Calculated properties

Crystal & Space group & Functional & 450 nm reflectance [%] & 550 nm reflectance [%] & 633 nm reflectance [%] & 650 nm reflectance [%] \\
\hline
Ag$_4$Sr$_5$Zn & P4/mmm, No. 123 & r²SCAN & 51 & 42 & 41 & 41 \\
Ir$_7$Nd$_2$ & R$\bar{3}$m, No. 166 & r²SCAN & 60 & 65 & 65 & 65 \\
CuPd$_3$Si$_4$Y$_2$ & P$\bar{4}$m2, No. 115 & r²SCAN & 41 & 48 & 51 & 51 \\
GaLa$_2$Pt & P2$_1$/m, No. 11 & r²SCAN & 40 & 51 & 58 & 60 \\
RuTi$_4$ & R$\bar{3}$m, No. 166 & r²SCAN & 56 & 56 & 56 & 56 \\
Sn$_3$Te$_4$Tl$_2$ & C2/m, No. 12 & r2SCAN+rVV10 & 63 & 59 & 60 & 59 \\
full-Heusler BiPd$_2$Y & - & r²SCAN & 35 & 52 & 68 & 69 \\
BaPt & Cmcm & r²SCAN & 43 & 44 & 43 & 43 \\